Q: What does r2SCAN with HSE06 band edges give for a Mg-for-Ba substitution in tetragonal barium titanium oxide (#99) (remark: the perfect host is probably unstable at 0 K; a further charge may be stable)?
A: The lowest value of q among the stable charge states is 0.00 e.

Q: What does HSE06 give for La-substituted wurtzite AlN (33.3% cation-site substitution) (σ = 0, single SQS configuration, Al32La16N48)?
A: The static k value perpendicular to the c-axis at fixed strain is 15.17 and the εzz (static, z ∥ c) at constant strain is 17.49.

Q: What does rev-vdW-DF2//r2SCAN+rVV10 give for the reaction Mo(CO)6 → Mo(CO)5* + CO at a full inhibitor layer of benzotriazole (bound by benzotriazole + OH* → C6H4N3* + H2O; 2.1 per nm²), less one molecule per cell, on a-SiO2 with an OH site density of 4.1 sites/nm² (A = 1.45 nm² per cell) (remark: not checked against measurements; one patch of a glass that a learned potential made; the reference layer relaxed to a lower form; the slab has a lower form)?
A: The apparent activation energy relative to the separated reactants is 0.83 eV, the ETS − EIS, with the adsorbed state as initial state (IS) is 1.32 eV, the ΔE‡ shift of the TS level by the inhibitor (inhibited − uninhibited, best site on each) is 0.31 eV, the energy of the adsorbed products relative to the separated reactants is 0.26 eV and the net reaction energy with reactants and products at infinite separation is 0.52 eV.

Task: estimate the rev-vdW-DF2 result for c-[C(C(CH3)2)CHCHC(CH2)CHCH]* → c-[C(C(CH2)(CH3))CHCHC(CH2)CHCH]* + H* on Ru(0001) (remark: this method missed its lab check).
Answer: forward activation barrier from the adsorbed reactant 0.49 eV and transition-state energy referenced to the vapor-phase reactant -3.98 eV

Task: estimate the rev-vdW-DF2 result for the breakup of surface-bound SiH2N(CH3)2 into surface-bound SiHN(CH3)2 and H fragments on (021)-oriented, Si-terminated C49 TiSi2 (crystal axes chosen so that a < c < b) (remark: not checked against measurements).
Answer: reaction energy relative to isolated adsorbed species, without coadsorbate interactions -0.31 eV

Task: estimate the r2SCAN ΔSCF on r2SCAN+rVV10 geometries result for an O atom (in C2H3O; bonded to C, and to Ir of the surface) of reacted acetic acid (split into C2H3O (on Ir and O) and OH (on Ir)) on Ir(111), with a quarter layer of O in fcc hollows (2×2) (coverage 0.98 per nm²) (remark: not checked against measurements; other products may be lower).
Answer: ΔBE(O 1s) vs. O bonded to C in AcOH(g) (adsorbate-free surface work function Φ added) -1.30 eV, initial-state contribution to the O 1s core-level shift relative to O bonded to C in gas-phase AcOH, with the work function of the adsorbate-free surface added 2.12 eV and O 1s final-state shift (screening part only) vs. C-bonded O in AcOH(g), after adding the adsorbate-free surface work function -3.42 eV

Q: What does PBEsol ΔSCF on r2SCAN+rVV10 geometries give for a C atom (bonded to H and 2 C) of intact adsorbed acetylacetone (enol) on pristine TiN (100) facet (θ = 0.86 nm⁻²) (remark: its lab check passed, but had no case like this)?
A: The BE(C 1s) relative to the Fermi edge with single-line experimental calibration is 284.53 eV.

Task: estimate the CCSD(T)//ωB97X-D3(BJ) result for the gas-phase dissociative electron attachment e⁻ + VMe4 → VMe3⁻ + CH3 (remark: not checked against measurements; some of this molecule's thresholds have a large triples correction).
Answer: 0 K thermochemical limit for the reaction 1.29 eV

Task: estimate the HSE06 result for an Au interstitial in monoclinic hafnium dioxide (#14) (N↑ − N↓ equivalent to 0 μB at q = +3 and 1 μB at q = +2) (remark: one charge is never the lowest (negative U); such values missed their lab check).
Answer: E_rel (q = +3, from the q = +2 geometry) 1.30 eV, Huang-Rhys parameter for charge state +3, from the relaxed geometry of charge state +2 25, effective phonon energy at charge +3, +3/+2 configuration coordinate 46 meV, E_rel (q = +2, from the q = +3 geometry) 1.42 eV, Huang-Rhys parameter for charge state +2, from the relaxed geometry of charge state +3 30 and effective phonon energy at charge +2, +3/+2 configuration coordinate 42 meV

Q: What does vdW-DF2 give for SiCl2 adsorbed on bare CoSi2(111), ending in a Si-Co-Si trilayer (coverage 0.91 per nm², intact)?
A: The shortest Si_ads–Co_surf bond distance is 2.26 Å.

Q: What does transition-state theory on optB88-vdW//r2SCAN+rVV10 give for the reaction Ru(tmm)(CO)3 → C7H5O3Ru* + H* (by C-H scission; Ru(tmm)(CO)3 = tricarbonyl(trimethylenemethane)ruthenium) at a full inhibitor layer of ethanol (bound by EtOH → C2H5O* + ½ H2; 5.9 per nm²) on pristine Mo(110) (1.54 nm² supercell, gas pressure 10 Pa) (remark: not checked against measurements; an unconfirmed saddle; assumes that the H is carried off; the inhibitors move aside, over an unknown barrier; with estimated vibrations)?
A: The log10 of the net rate per site in s⁻¹ at 150 °C, for this reaction in the absence of competing ones is -5.5, the log10 of the net rate per site in s⁻¹ at 250 °C, for this reaction in the absence of competing ones is -5.1 and the log10 of the net rate per site in s⁻¹ at 350 °C, for this reaction in the absence of competing ones is -4.7.

Task: estimate the RPA@PBEsol//r2SCAN+rVV10 result for HCl adsorption on Ge(100)-2×1 with a single Cl on each atom of every dimer (coverage 0.78 × 10¹⁴ cm⁻², molecular state) (remark: not checked against measurements).
Answer: energy of adsorption, negative when adsorption is favorable -0.12 eV